Simulation summary

When Ca on Ga's site next to interstitial H in wurtzite GaN (P63mc) (charge +1, spin 1/2, about C1 symmetry, nucleus: H with 1 N at 1.02 Å, part of the defect, 4.76 Å from the atom with the most spin) is calculated with PBEsol on HSE06 geometries, the isotropic hyperfine constant a of the ¹H nucleus is 0.00 MHz, the ¹H anisotropic hyperfine constant b (A∥ = a + 2b) is 0.33 MHz and the spin density integrated over the atom's Voronoi cell is 0.000 electrons.
We ran r²SCAN on HSE06 geometries on a Ru-for-Al substitution in wurtzite AlN (P6<sub>3</sub>mc) (charge -1, spin 1, about C3v symmetry, nucleus: Ru with 4 N at 2.11 to 2.13 Å, part of the defect and with the most spin) (remark: not checked against measurements; the ground state is unsure) and found that its C<sub>Q</sub>(¹⁰¹Ru) is 185 MHz.
When a Zn atom (bonded to 5 O; 3.55 Å from the defect) at interstitial H (charge +1; as a hydroxyl; nearest metals Ga at 2.4 Å, Ga at 2.6 Å, Ga at 2.6 Å, In at 2.6 Å and In at 2.9 Å) in amorphous phase of In-Ga-Zn-O with 3:2:1 cation stoichiometry is calculated with r2SCAN meta-GGA (remark: such values missed their lab check; a learned potential made the glass), the QCC C_Q for Zn-67 is -10.0 MHz and the EFG asymmetry parameter η is 0.50.
We ran r²SCAN+rVV10 on the band of the antisymmetric deformation of CH3 bonded to N (mixed with the umbrella of CH3 bonded to N; 15 modes per cell) at the reacting site after the step Hf(NMe2)4 → Hf(NMe2)3* + NMe2* on adsorbate-free Al(111) (1.1 nm² surface cell) (remark: such values missed their lab check in r2SCAN+rVV10; the product may have lower forms) and found that its intensity-weighted average harmonic wavenumber is 1482 cm-1 and its ω<sub>harm</sub> (D in place of H) is 1065 cm-1.
We ran PBEsol on rescaled r²SCAN geometries on a free-standing 1.14 nm thick (110) film of WSi2 (I4/mmm) (5 atomic layers, with 5.6 H atoms/nm² adsorbed in an ordered layer on the top face, 300 K, current along [1-1-1]) (remark: not checked against measurements) and found that its ballistic-limit G/W is 6.62 G₀/nm, its Sharvin conductance per unit area is 0.452 ×10¹⁵ S/m², its (G<sub>bal</sub>/A)/(G<sub>bal</sub>/A)_bulk is 2.69, its bulk-normalized conductivity (CRTA, same τ as bulk) is 1.44 and its fraction of the adsorbate-free film's ballistic conductance along the same lattice direction is 1.00.
We ran HSE06 on r²SCAN+rVV10 geometries on α-PbO2-type TiO2 with 1 Ga for Ti and 1 P for Ti in 8 formula units (lowest arrangement found, stress-free, space group C2) (remark: not checked against measurements; the α-PbO2-type cell's phonons weren't tested) and found that its calculated band gap is 3.93 eV.
We ran r²SCAN+rVV10 on perovskite-type CaTiO<sub>3</sub> with 2 Er on the Ti sublattice and 1 vacancy on the O sublattice per 8 formula units (lowest-energy configuration found, zero stress, space group P1, pseudocubic axes with a ≤ b ≤ c) (remark: not checked against measurements; includes local shifts around the defects) and found that its mean polar off-centring of titanium along the a axis is 0.025 Å, its polar displacement parallel to b averaged over titanium sites is 0.085 Å and its avg. Ti polar shift ∥ c is 0.089 Å.
When an H on metal at an O vacancy holding one H (charge -1; with two electrons trapped on metals) in non-crystalline In-Ga oxide of metal composition In:Ga = 1:2 is calculated with LAK on r²SCAN geometries (remark: such values missed their lab check, which had only other elements; a learned potential made the glass; some sites may ionize in a larger cell; some sites aren't minima in HSE06; some sites include a lasting rearrangement of the glass; most sites are probably less stable than at charge +1), the ²H nuclear quadrupole coupling constant C_Q (mean absolute value, 25 sites) is 0.077 MHz, the smallest ²H NMR quadrupolar coupling magnitude C_Q in a set of 25 sites is 0.042 MHz, the maximum magnitude of the ²H quadrupolar coupling constant C_Q over 25 sites is 0.097 MHz, the site-to-site variation in the absolute ²H quadrupole coupling constant C_Q (1σ, 25 sites) is 0.016 MHz, the site-averaged ²H quadrupolar coupling magnitude abs(C_Q) over 9 sites bonded to 1 Ga is 0.084 MHz and the site-averaged ²H quadrupolar coupling magnitude abs(C_Q) over 6 sites bonded to 2 Ga is 0.082 MHz.
We ran HISS on an O vacancy near the interface of SiO2 on Ge(001) (2.8 Å into the amorphous SiO2 from interface 2, at a site bonded to 2 Si) (remark: one site in one model; not converged with the cell's size; the same calculation in HSE06 missed its lab check) and found that its effective electron correlation energy, U_eff, of the defect in charge state +1 is -1.48 eV.
When a defect pair of a C-for-O substitution and a Cl-for-O substitution in monoclinic Ga<sub>2</sub>O<sub>3</sub> (charge 0, spin 1/2, on the O site with 3 Ga at a mean 1.91 Å and the O site with 4 Ga at a mean 2.01 Å, about Cs symmetry, nucleus: Ga with 4 O at 1.95 to 2.14 Å, 1 C at 1.97 Å and 1 Cl at 2.48 Å, 1.97 Å from the atom with the most spin, mean of 2 alike) is calculated with PBEsol on HSE06 geometries (remark: this charge is never the stable one), the C<sub>Q</sub>(⁶⁹Ga) is -49.0 MHz and the spin density integrated over the atom's Voronoi cell is 0.004 electrons.
We ran PBEsol on HSE06 geometries on a defect pair of a F-for-O substitution and a Ga-for-Sn substitution in cassiterite (SnO<sub>2</sub>) (charge +1, spin 1/2, about Cs symmetry, nucleus: F with 2 Sn at 2.14 to 2.15 Å and 1 Ga at 2.36 Å, part of the defect, 3.17 Å from the atom with the most spin) (remark: in a test radical the isotropic part was over 25% off the all-electron value) and found that its a<sub>iso</sub>(¹⁹F) is -4.45 MHz and its anisotropic hf coupling A<sub>aniso</sub> of ¹⁹F (A∥ = A<sub>iso</sub> + 2A_aniso) is -0.26 MHz.
When gaseous In(OH2) (name: aquaindium) is calculated with binary-encounter-Bethe (BEB) theory on G0W0 levels//ωB97X-D3(BJ) (remark: not checked against measurements), the total ionization cross section at an incident electron energy of 50 eV is 8.46 Å², the total ionization cross section at an incident electron energy of 70 eV is 8.47 Å², the total ionization cross section at an incident electron energy of 100 eV is 8.03 Å², the total ionization cross section at an incident electron energy of 200 eV is 6.39 Å², the total ionization cross section at an incident electron energy of 500 eV is 3.89 Å² and the total ionization cross section at an incident electron energy of 1000 eV is 2.41 Å².